Simulation summary

Compound; Symmetry; Case; Theory; Result
TaCrC; P3m1; +1.5% biaxial strain in the (11-20) plane, other dimensions held; optB88-vdW; "electronic DOS in a window of about ±0.2 eV centered on the Fermi energy 0.468 states/eV per atom; average Fermi velocity 3.730 10⁵ m/s"
HgZn5S5Se; P3m1; -; DFT (r2SCAN); directional harmonic mean hole mass ⟨1/mh*⟩⁻¹ 0.470 m₀